amorphous phase of InGaZnO<sub>4</sub> (270 K/ps quench), O atom (bonded to 2 In and 2 Zn; 2.81 Å from the defect) at interstitial H (charge -1; as a hydroxyl; nearest metals Zn at 2.2 Å, Zn at 2.3 Å, In at 2.5 Å, In at 2.6 Å and In at 2.7 Å) | DFT (r2SCAN) (remark: not checked against measurements; a learned potential made the glass; metals trap two of the electrons, and in HSE06 such forms are almost never as stable as charge +1; includes a lasting rearrangement of the glass; without the cell's charged background, about 0.2 eV higher per unit of positive charge; with the core hole its sign may differ) | O 1s XPS binding energy shift (initial-state approximation) referenced to the mean of all O sites in the defect-free film: 0.19 eV | initial-state O 1s core-level binding energy shift relative to the same atom in the defect-free structure: 0.08 eV